First-principles data

With DFT-r2SCAN, we obtain for Ga2BP3 [Imm2] (at 10 GPa) a volume of 15.7 Å³ per atom. Calculations on ordered Na0.25Rb0.75H [Pmmm] (+1% uniaxial strain along [010], other dimensions held) with DFT-PBE yield a mean distance to the nearest neighbour of 2.791 Å, a shortest distance from Rb to its first shell of neighbours of 2.806 Å and a longest distance from Rb to its first shell of neighbours of 3.093 Å.